DFT results

V$_{6}$W [P-1, triclinic]; PBEsol; electronic DOS in a window of about ±0.4 eV centered on the Fermi energy 1.435 states/eV per atom
Mg$_{2}$ZnGa$_{9}$ [P4/mmm, tetragonal]; HSE06; electronic DOS in a window of about ±0.4 eV centered on the Fermi energy 0.319 states/eV per atom